Computed values

Q: What does PBEsol on r2SCAN+rVV10 geometries give for TiO2:Be,F (rutile, 1 Be_Ti + 2 F_O in 16 f.u.) (lowest-energy arrangement identified, zero stress, space group P1, ideal rutile cell setting with a ≤ b) (remark: this method missed its lab check; the rutile cell is partly reconstructed; the rutile cell can't hold a distortion that may lower it)?
A: The clamped-ion permittivity ε∞,a is 6.60, the high-frequency relative permittivity ε∞ in the b direction is 6.72 and the cc component of the high-frequency dielectric tensor ε∞ is 7.62.

Q: What does PBEsol on r2SCAN+rVV10 geometries give for rutile TiO2 with 1 Al for Ti and 1 Sb for Ti in 8 formula units (lowest arrangement found, stress-free, space group Imm2, the ideal rutile cell's axes a ≤ b) (remark: this method missed its lab check)?
A: The clamped-ion permittivity ε∞,a is 6.22, the high-frequency relative permittivity ε∞ in the b direction is 6.22 and the cc component of the high-frequency dielectric tensor ε∞ is 7.27.

Q: What does PBEsol give for perovskite LaLuO3 ((001) film at -1% biaxial strain, space group P21/m, pseudocubic axes a ≤ b) (remark: the same calculation in PBEsol on the r2SCAN+rVV10 structure missed its lab check)?
A: The clamped-ion permittivity ε∞,a is 4.72, the high-frequency relative permittivity ε∞ in the b direction is 4.51 and the cc component of the high-frequency dielectric tensor ε∞ is 4.74.

Task: estimate the LDA result for B1 MgO ((111) epilayer with -2% biaxial strain, sp. gr. R-3m, pseudocubic a ≤ b ≤ c) (remark: the same calculation in PBEsol on the r2SCAN+rVV10 structure missed its lab check).
Answer: clamped-ion permittivity ε∞,a 3.07, high-frequency relative permittivity ε∞ in the b direction 3.07 and cc component of the high-frequency dielectric tensor ε∞ 3.07

Task: estimate the LDA result for a (111) MgO/BeO superlattice in the rock-salt structure (4 and 2 cation planes in turn, stress-free, space group Cm, pseudocubic axes a ≤ b ≤ c) (remark: the same calculation in PBEsol on the r2SCAN+rVV10 structure missed its lab check; the rock-salt cell is partly reconstructed; functionals give different space groups).
Answer: clamped-ion permittivity ε∞,a 3.13, high-frequency relative permittivity ε∞ in the b direction 3.13 and cc component of the high-frequency dielectric tensor ε∞ 3.13

Task: estimate the PBEsol on r2SCAN+rVV10 geometries result for a (111) superlattice of perovskite SrTiO3 and CaTiO3 (1 and 3 cation planes in turn, stress-free, space group P21, pseudocubic axes a ≤ b ≤ c) (remark: this method missed its lab check).
Answer: clamped-ion permittivity ε∞,a 6.29, high-frequency relative permittivity ε∞ in the b direction 6.25 and cc component of the high-frequency dielectric tensor ε∞ 6.25

Task: estimate the PBEsol result for B1 MgO ((001) film clamped to the lattice of TiN, space group Fm-3m, pseudocubic axes a ≤ b) (remark: the same calculation in PBEsol on the r2SCAN+rVV10 structure missed its lab check; functionals give different space groups).
Answer: clamped-ion permittivity ε∞,a 3.17, high-frequency relative permittivity ε∞ in the b direction 3.17 and cc component of the high-frequency dielectric tensor ε∞ 3.18

Q: What does PBEsol on r2SCAN+rVV10 geometries give for rutile TiO2 with 5 Ti replaced by Hf in a supercell of 8 formula units (single SQS, zero stress, space group Imm2, ideal rutile axes with a ≤ b) (remark: this method missed its lab check)?
A: The clamped-ion permittivity ε∞,a is 5.33, the high-frequency relative permittivity ε∞ in the b direction is 5.33 and the cc component of the high-frequency dielectric tensor ε∞ is 6.18.

Task: estimate the PBEsol on r2SCAN+rVV10 geometries result for Ruddlesden-Popper Sr2TiO4 with 1 La_Sr + 1 Al_Ti in a supercell of 4 formula units (lowest arrangement found, stress-free, space group Pmm2, the ideal Ruddlesden-Popper cell's axes a ≤ b) (remark: this method missed its lab check).
Answer: clamped-ion permittivity ε∞,a 4.91, high-frequency relative permittivity ε∞ in the b direction 4.91 and cc component of the high-frequency dielectric tensor ε∞ 4.70

Q: What does r2SCAN+rVV10 give for (Y + P)-doped rutile TiO2 (8-f.u. cell, Ti sites substituted with 1 Y and 1 P) (lowest-energy arrangement identified, zero stress, space group P1, ideal rutile cell setting with a ≤ b) (remark: not checked against measurements; from finite fields, so perhaps 2-3% low)?
A: The clamped-ion permittivity ε∞,a is 4.90, the high-frequency relative permittivity ε∞ in the b direction is 5.14 and the cc component of the high-frequency dielectric tensor ε∞ is 5.74.

Task: estimate the LDA result for perovskite-structured CaTiO3 with 1 vacancy on the Ca sublattice and 1 on the O sublattice per 8 f.u. (unstressed, most stable arrangement identified, Pm space group, pseudo-cubic notation with a ≤ b ≤ c) (remark: the same calculation in PBEsol on the r2SCAN+rVV10 structure missed its lab check; functionals give different space groups).
Answer: clamped-ion permittivity ε∞,a 5.91, high-frequency relative permittivity ε∞ in the b direction 5.94 and cc component of the high-frequency dielectric tensor ε∞ 5.74

Q: What does PBEsol on r2SCAN+rVV10 geometries give for perovskite LaScO3 ((001) film at +1% biaxial strain, space group P21/m, pseudocubic axes a ≤ b) (remark: this method missed its lab check)?
A: The clamped-ion permittivity ε∞,a is 5.12, the high-frequency relative permittivity ε∞ in the b direction is 4.98 and the cc component of the high-frequency dielectric tensor ε∞ is 5.13.

Q: What does LDA give for rutile-type TiO2 with 2 substitutional Y on the Ti sublattice and 1 vacancy on the O sublattice per 8-formula-unit cell (most stable configuration considered, (110) epilayer with -2% biaxial strain, P1 symmetry, undistorted rutile axes ordered so that a ≤ b) (remark: the same calculation in PBEsol on the r2SCAN+rVV10 structure missed its lab check; for one orientation of the dopants)?
A: The clamped-ion permittivity ε∞,a is 5.30, the high-frequency relative permittivity ε∞ in the b direction is 5.35 and the cc component of the high-frequency dielectric tensor ε∞ is 5.92.

Q: What does PBEsol give for SrHfO3 perovskite (1 Sr_Hf + 1 O vacancy per 8 f.u.) (stress-free P1 cell, most stable ordering found, pseudocubic frame with a ≤ b ≤ c) (remark: the same calculation in PBEsol on the r2SCAN+rVV10 structure missed its lab check)?
A: The clamped-ion permittivity ε∞,a is 4.32, the high-frequency relative permittivity ε∞ in the b direction is 4.30 and the cc component of the high-frequency dielectric tensor ε∞ is 4.28.

Task: estimate the LDA result for TiO2:Y,F (rutile, 1 Y_Ti + 1 F_O in 8 f.u.) (lowest-energy configuration in the search, zero-stress geometry, symmetry Cm, a ≤ b along the parent rutile axes) (remark: the same calculation in PBEsol on the r2SCAN+rVV10 structure missed its lab check).
Answer: clamped-ion permittivity ε∞,a 6.26, high-frequency relative permittivity ε∞ in the b direction 6.26 and cc component of the high-frequency dielectric tensor ε∞ 7.06

Q: What does PBEsol give for an anatase TiO2 supercell of 8 formula units with 4 Ti replaced by Sc and 2 O vacancies (lowest-energy config. found, stress = 0, SG C2/m, ideal anatase axes, a ≤ b) (remark: the same calculation in PBEsol on the r2SCAN+rVV10 structure missed its lab check; the anatase cell is partly reconstructed)?
A: The clamped-ion permittivity ε∞,a is 4.50, the high-frequency relative permittivity ε∞ in the b direction is 4.67 and the cc component of the high-frequency dielectric tensor ε∞ is 4.80.

Q: What does PBEsol give for rutile TiO2 with 1 Ti replaced by Zr in a supercell of 8 formula units (coherent (110) epilayer on IrO2 substrate, SG Cm, ideal rutile crystal axes (a ≤ b)) (remark: the same calculation in PBEsol on the r2SCAN+rVV10 structure missed its lab check; for one orientation of the dopants; its symmetry isn't settled)?
A: The clamped-ion permittivity ε∞,a is 7.13, the high-frequency relative permittivity ε∞ in the b direction is 7.13 and the cc component of the high-frequency dielectric tensor ε∞ is 7.45.

Q: What does PBEsol give for a rutile-type TiO2–GeO2 superlattice with (001) interfaces (fully relaxed P-421m cell, repeat of 2 + 2 cation layers, referred to ideal rutile axes, a no longer than b) (remark: the same calculation in PBEsol on the r2SCAN+rVV10 structure missed its lab check)?
A: The clamped-ion permittivity ε∞,a is 5.92, the high-frequency relative permittivity ε∞ in the b direction is 5.92 and the cc component of the high-frequency dielectric tensor ε∞ is 6.69.

Q: What does LDA give for Zr-doped SrTiO3 perovskite (1 Zr replacing Ti per 4 f.u.) ((001) epitaxial film at a biaxial misfit strain of -3%, P4 phase, pseudocubic axes chosen so that a ≤ b) (remark: the same calculation in PBEsol on the r2SCAN+rVV10 structure missed its lab check; for one orientation of the dopants)?
A: The clamped-ion permittivity ε∞,a is 5.77, the high-frequency relative permittivity ε∞ in the b direction is 5.77 and the cc component of the high-frequency dielectric tensor ε∞ is 5.42.

Q: What does PBEsol give for perovskite SrTiO3 with 1 W for Ti and 1 Sr vacancy in 8 formula units (lowest arrangement found, stress-free, space group R3, pseudocubic axes a ≤ b ≤ c) (remark: the same calculation in PBEsol on the r2SCAN+rVV10 structure missed its lab check)?
A: The clamped-ion permittivity ε∞,a is 6.11, the high-frequency relative permittivity ε∞ in the b direction is 6.11 and the cc component of the high-frequency dielectric tensor ε∞ is 6.11.

Q: What does PBEsol on r2SCAN+rVV10 geometries give for perovskite (SrTiO3)_4 containing 1 Ti-site Mg and 2 Sr-site La (stress-free P1 cell, most stable ordering found, pseudocubic frame with a ≤ b ≤ c) (remark: this method missed its lab check)?
A: The clamped-ion permittivity ε∞,a is 5.58, the high-frequency relative permittivity ε∞ in the b direction is 5.51 and the cc component of the high-frequency dielectric tensor ε∞ is 5.67.

Q: What does LDA give for an anatase TiO2 supercell of 16 formula units with 1 Ti replaced by Be and 1 O vacancy (most stable configuration found, fully relaxed cell, P1 symmetry, ideal anatase axes with a ≤ b) (remark: the same calculation in PBEsol on the r2SCAN+rVV10 structure missed its lab check)?
A: The clamped-ion permittivity ε∞,a is 6.41, the high-frequency relative permittivity ε∞ in the b direction is 6.30 and the cc component of the high-frequency dielectric tensor ε∞ is 5.84.

Task: estimate the PBEsol on r2SCAN+rVV10 geometries result for perovskite CaTiO3 with 1 Ga for Ti and 1 F for O in 8 formula units (lowest arrangement found, stress-free, space group P1, pseudocubic axes a ≤ b ≤ c) (remark: this method missed its lab check).
Answer: clamped-ion permittivity ε∞,a 5.82, high-frequency relative permittivity ε∞ in the b direction 5.86 and cc component of the high-frequency dielectric tensor ε∞ 5.68

Task: estimate the PBEsol on r2SCAN+rVV10 geometries result for rutile-type TiO2 with 1 substitutional Mg on the Ti sublattice and 1 vacancy on the O sublattice per 8-formula-unit cell ((101) epilayer commensurately strained on SnO2, most stable atomic arrangement identified, sp. gr. P1, crystallographic axes of ideal rutile) (remark: this method missed its lab check; for one orientation of the dopants).
Answer: clamped-ion permittivity ε∞,a 5.67, high-frequency relative permittivity ε∞ in the b direction 5.62 and cc component of the high-frequency dielectric tensor ε∞ 6.64